DFT results

Within r2SCAN+rVV10 with HSE06 band edges, the Fm-3m GeTe(110)/Fddd Sc2Te3(001) interface is found to have a valence band offset Ev(GeTe) − Ev(Sc2Te3) of 0.0317 eV and a conduction band offset Ec(GeTe) − Ec(Sc2Te3) of -0.0155 eV. the Fm-3m HfO2(111)/P2_1 Te2O5(10-1) interface was studied in r2SCAN+rVV10 with HSE06 band edges, where its valence band offset Ev(HfO2) − Ev(Te2O5) equals 0.155 eV and its conduction band offset Ec(HfO2) − Ec(Te2O5) equals 2.25 eV. Within r2SCAN+rVV10 with HSE06 band edges, I-43m Li3NbO4(100) on Fm-3m KF(100) is found to have a valence band offset Ev(Li3NbO4) − Ev(KF) of 1.89 eV and a conduction band offset Ec(Li3NbO4) − Ec(KF) of -1.03 eV. Within r2SCAN+rVV10 with HSE06 band edges, the R-3m RbSmSe2(10-14)/Cmc2_1 Si2N2O(010) interface (remark: 4f levels left out) is found to have a valence band offset Ev(RbSmSe2) − Ev(Si2N2O) of 0.932 eV and a conduction band offset Ec(RbSmSe2) − Ec(Si2N2O) of -3.21 eV. the Fm-3m NaF(100)/F-43m CdSe(110) interface, fit 3 was studied in r2SCAN+rVV10 with HSE06 band edges, where its valence band offset Ev(NaF) − Ev(CdSe) equals -3.78 eV and its conduction band offset Ec(NaF) − Ec(CdSe) equals 3.67 eV. the P4/nmm NdOCl(001)/Pm-3m BaSnO3(100) interface was studied in r2SCAN+rVV10 with HSE06 band edges (remark: 4f levels left out), where its valence band offset Ev(NdOCl) − Ev(BaSnO3) equals -2.01 eV and its conduction band offset Ec(NdOCl) − Ec(BaSnO3) equals 1.34 eV. the P-3m1 BaMg2As2(0001)/R3m BaTiO3(11-20) interface was studied in r2SCAN+rVV10 with HSE06 band edges, where its valence band offset Ev(BaMg2As2) − Ev(BaTiO3) equals 3.24 eV and its conduction band offset Ec(BaMg2As2) − Ec(BaTiO3) equals 1.15 eV. Within r2SCAN+rVV10 with HSE06 band edges, R-3m Ba3Nb2O8(01-12) on I41/a CaMoO4(101) is found to have a valence band offset Ev(Ba3Nb2O8) − Ev(CaMoO4) of -0.0905 eV and a conduction band offset Ec(Ba3Nb2O8) − Ec(CaMoO4) of 1.28 eV. the P-3m1 CaZn2As2(0001)/F-43m GaAs(111)A interface, fit 2 was studied in r2SCAN+rVV10 with HSE06 band edges, where its valence band offset Ev(CaZn2As2) − Ev(GaAs) equals 0.335 eV and its conduction band offset Ec(CaZn2As2) − Ec(GaAs) equals 0.243 eV. Within r2SCAN+rVV10 with HSE06 band edges, the P-4m2 InGaAs2(100) [zincblende (110)]/I4/mmm CsAuCl3(112) interface is found to have a valence band offset Ev(InGaAs2) − Ev(CsAuCl3) of 0.884 eV and a conduction band offset Ec(InGaAs2) − Ec(CsAuCl3) of 0.604 eV. Within r2SCAN+rVV10 with HSE06 band edges, the P-3m1 Li2CeP2(0001)/R3m InSe(0001) interface is found to have a valence band offset Ev(Li2CeP2) − Ev(InSe) of 1.32 eV and a conduction band offset Ec(Li2CeP2) − Ec(InSe) of 1.63 eV. Ia-3 Mg3P2(110) on F-43m InP(110) was studied in r2SCAN+rVV10 with HSE06 band edges, where its valence band offset Ev(Mg3P2) − Ev(InP) equals -0.475 eV and its conduction band offset Ec(Mg3P2) − Ec(InP) equals 0.374 eV. the Pnma LaFeO3(100)/Fm-3m CsH(110) interface was studied in r2SCAN+rVV10 with HSE06 band edges, where its valence band offset Ev(LaFeO3) − Ev(CsH) equals -0.263 eV and its conduction band offset Ec(LaFeO3) − Ec(CsH) equals 0.173 eV. the Pnma InSbS3(001)/R-3 ZnPtF6(01-12) interface was studied in r2SCAN+rVV10 with HSE06 band edges, where its valence band offset Ev(InSbS3) − Ev(ZnPtF6) equals 3.21 eV and its conduction band offset Ec(InSbS3) − Ec(ZnPtF6) equals 1.09 eV. the R-3m Ba3Nb2O8(01-12)/I-42d CuGaS2(101) interface was studied in r2SCAN+rVV10 with HSE06 band edges, where its valence band offset Ev(Ba3Nb2O8) − Ev(CuGaS2) equals -2.36 eV and its conduction band offset Ec(Ba3Nb2O8) − Ec(CuGaS2) equals 1.65 eV. Within r2SCAN+rVV10 with HSE06 band edges, the Fm-3m PbSe(110)/R-3m RbHoSe2(10-14) interface (remark: 4f levels left out) is found to have a valence band offset Ev(PbSe) − Ev(RbHoSe2) of 0.658 eV and a conduction band offset Ec(PbSe) − Ec(RbHoSe2) of -1.60 eV. Within r2SCAN+rVV10 with HSE06 band edges, the P6_3mc CdSe(0001)A/Fm-3m Mg2Si(111) interface is found to have a valence band offset Ev(CdSe) − Ev(Mg2Si) of -1.20 eV and a conduction band offset Ec(CdSe) − Ec(Mg2Si) of -0.283 eV. the P6_3mc AlN(10-10)/Pnma CaH2(001) interface was studied in r2SCAN+rVV10 with HSE06 band edges, where its valence band offset Ev(AlN) − Ev(CaH2) equals -0.332 eV and its conduction band offset Ec(AlN) − Ec(CaH2) equals 1.18 eV. Within r2SCAN+rVV10 with HSE06 band edges, the Fddd Sc2Se3(001)/Fd-3m Si(110) interface is found to have a valence band offset Ev(Sc2Se3) − Ev(Si) of -0.716 eV and a conduction band offset Ec(Sc2Se3) − Ec(Si) of -0.583 eV. Within r2SCAN+rVV10 with HSE06 band edges, I23 Bi12GeO20(110) on Ia-3 Dy2O3(110) (remark: 4f levels left out) is found to have a valence band offset Ev(Bi12GeO20) − Ev(Dy2O3) of 0.436 eV and a conduction band offset Ec(Bi12GeO20) − Ec(Dy2O3) of -1.68 eV. Within r2SCAN+rVV10 with HSE06 band edges, the P4/nmm BaHfN2(001)/Fd-3m Ge(110) interface, fit 3 is found to have a valence band offset Ev(BaHfN2) − Ev(Ge) of -0.560 eV and a conduction band offset Ec(BaHfN2) − Ec(Ge) of 0.911 eV. I4/mcm TlInSe2(110) on P63/mmc WSe2(0001) was studied in r2SCAN+rVV10 with HSE06 band edges, where its valence band offset Ev(TlInSe2) − Ev(WSe2) equals 0.521 eV and its conduction band offset Ec(TlInSe2) − Ec(WSe2) equals 0.0543 eV. Within r2SCAN+rVV10 with HSE06 band edges, the F-43m NdPdBi(110)/P3_221 SiO2(01-11) interface (remark: 4f levels left out) is found to have a valence band offset Ev(NdPdBi) − Ev(SiO2) of 4.83 eV and a conduction band offset Ec(NdPdBi) − Ec(SiO2) of -2.82 eV. the Fm-3m ThO2(110)/Fm-3m MgSe(100) interface was studied in r2SCAN+rVV10 with HSE06 band edges, where its valence band offset Ev(ThO2) − Ev(MgSe) equals -2.49 eV and its conduction band offset Ec(ThO2) − Ec(MgSe) equals 1.01 eV. Within r2SCAN+rVV10 with HSE06 band edges, the Pnma SrY2O4(001)/Pm-3m KZnF3(110) interface is found to have a valence band offset Ev(SrY2O4) − Ev(KZnF3) of 1.67 eV and a conduction band offset Ec(SrY2O4) − Ec(KZnF3) of 0.594 eV. Fm-3m SrO(100) on Cmc21 Gd3GaO6(110) was studied in r2SCAN+rVV10 with HSE06 band edges (remark: 4f levels left out), where its valence band offset Ev(SrO) − Ev(Gd3GaO6) equals 1.03 eV and its conduction band offset Ec(SrO) − Ec(Gd3GaO6) equals 0.483 eV. P4/nmm LaOCl(001) on Fd-3m Si(100) was studied in r2SCAN+rVV10 with HSE06 band edges, where its valence band offset Ev(LaOCl) − Ev(Si) equals -3.58 eV and its conduction band offset Ec(LaOCl) − Ec(Si) equals 0.910 eV. Within r2SCAN+rVV10 with HSE06 band edges, the Ia-3 AgSbF6(100)/Pm-3m BaSnO3(100) interface is found to have a valence band offset Ev(AgSbF6) − Ev(BaSnO3) of -0.137 eV and a conduction band offset Ec(AgSbF6) − Ec(BaSnO3) of 0.614 eV. Within r2SCAN+rVV10 with HSE06 band edges, the I4/mmm Bi2O2Se(103)/F-43m VFeSb(110) interface is found to have a valence band offset Ev(Bi2O2Se) − Ev(VFeSb) of -0.185 eV and a conduction band offset Ec(Bi2O2Se) − Ec(VFeSb) of -0.681 eV. the Aea2 Si2CN4(100)/P4_2/mnm MgF2(100) interface was studied in r2SCAN+rVV10 with HSE06 band edges, where its valence band offset Ev(Si2CN4) − Ev(MgF2) equals 3.56 eV and its conduction band offset Ec(Si2CN4) − Ec(MgF2) equals -0.301 eV. Within r2SCAN+rVV10 with HSE06 band edges, P63/mmc InGaO3(0001) on Cmcm Ta3N5(110) is found to have a valence band offset Ev(InGaO3) − Ev(Ta3N5) of -2.46 eV and a conduction band offset Ec(InGaO3) − Ec(Ta3N5) of -1.40 eV. the P-4m2 AlInAs2(001) [zincblende (100)]/Fm-3m GeTe(100) interface was studied in r2SCAN+rVV10 with HSE06 band edges, where its valence band offset Ev(AlInAs2) − Ev(GeTe) equals -1.01 eV and its conduction band offset Ec(AlInAs2) − Ec(GeTe) equals 0.109 eV.